PBEsol run on ordered Mg₀.₂₅Cd₀.₇₅S₀.₅Se₀.₅ (Amm2) finished: directionally averaged hole effective mass (harmonic mean) = 0.279 m₀
LDA run on Hf₂O₁₂Si₂SnZr (C2), -2% uniaxial strain along [010] (remark: doubtful) finished: directionally averaged hole effective mass (harmonic mean) = 3.663 m₀
SCAN run on ordered W₀.₂₅Mo₀.₇₅S₀.₇₅Te₁.₂₅ (Cm), +3.6% shear strain between [010] and [001] finished: directionally averaged hole effective mass (harmonic mean) = 2.328 m₀
PBE run on ordered Sn₀.₂₅Ge₀.₇₅S (Pm) finished: directionally averaged hole effective mass (harmonic mean) = 0.442 m₀
PBE run on KO₆ScZr₂ (Amm2) finished: directionally averaged hole effective mass (harmonic mean) = 1.865 m₀
PBEsol run on CsCuO2 (Cmcm), -0.75% biaxial strain in the (001) plane (remark: doubtful) finished: directionally averaged hole effective mass (harmonic mean) = 3.503 m₀
PBE run on ordered Mg₀.₇₅Zn₀.₂₅Se (Cm) finished: directionally averaged hole effective mass (harmonic mean) = 0.450 m₀, G_VRH = 17.54 GPa, E_Hill = 46.86 GPa, Poisson's ratio (Voigt–Reuss–Hill average) = 0.336, speed of sound (longitudinal, polycrystalline) = 4.429 km s⁻¹
LDA run on ordered Si₀.₅Sn₀.₅ (P6₃mc) finished: directionally averaged hole effective mass (harmonic mean) = 0.135 m₀
r2SCAN run on Mg₂O₃Zn (P3m1), -2.4% biaxial strain in the (0001) plane finished: directionally averaged hole effective mass (harmonic mean) = 1.099 m₀, strain energy per atom = 9.299 meV/atom, mean in-plane stress σ∥ (positive = tensile) = -5.475 GPa
mBJ run on ordered Mg₀.₄Zn₀.₆O (R3m) finished: directionally averaged hole effective mass (harmonic mean) = 1.419 m₀
r2SCAN run on HfMgO₆Sc₂ (P3̄m1), on the lattice of MgAl2HfO6 finished: directionally averaged hole effective mass (harmonic mean) = 3.947 m₀
r2SCAN run on Na₂H₃CO₄F (P2₁/m), +1% biaxial strain in the (010) plane (remark: doubtful) finished: directionally averaged hole effective mass (harmonic mean) = 6.091 m₀
PBE+U run on LaNaO₆Ti₂ (P4/mmm) (remark: doubtful) finished: directionally averaged hole effective mass (harmonic mean) = 1.504 m₀
PBEsol run on N₄Si₂Ti (Pm), at 10 GPa (remark: doubtful) finished: directionally averaged hole effective mass (harmonic mean) = 1.316 m₀
LDA run on wurtzite CSi finished: directionally averaged hole effective mass (harmonic mean) = 0.807 m₀ [lab value: CSi (phase not stated): hole mass = 1 m_e]
optB88-vdW run on W2Mo2Se3Te5 (P3m1), -1% uniaxial strain along [0001] (remark: doubtful) finished: directionally averaged hole effective mass (harmonic mean) = 0.735 m₀
r2SCAN run on BaO₂STi (Pm), -0.8% uniaxial strain along [010] finished: directionally averaged hole effective mass (harmonic mean) = 0.724 m₀
LDA run on GeO₆Si₂ (C222), -2% biaxial strain in the (100) plane (remark: doubtful) finished: directionally averaged hole effective mass (harmonic mean) = 2.607 m₀
RPBE run on ordered In₀.₅Ga₀.₅Se (I222) finished: directionally averaged hole effective mass (harmonic mean) = 0.569 m₀
LDA run on ordered PbZr₀.₅Ti₀.₅O₃ (R3m), +0.5% biaxial strain in the (0001) plane finished: directionally averaged hole effective mass (harmonic mean) = 0.627 m₀
PBE run on ordered Hf₀.₅Zr₀.₅SiO₄ (I4̄m2), +6.75% shear strain between [110] and [001] (remark: doubtful) finished: directionally averaged hole effective mass (harmonic mean) = 2.367 m₀
r2SCAN+D4 run on AlB₇P₈ (Pmm2) finished: directionally averaged hole effective mass (harmonic mean) = 0.439 m₀
LDA run on Cs₂Se₃ (Cmc2₁) finished: directionally averaged hole effective mass (harmonic mean) = 1.206 m₀
RPBE run on W2Se3Te, sheet, +0.8% biaxial strain in its plane finished: directionally averaged hole effective mass (harmonic mean) = 0.442 m₀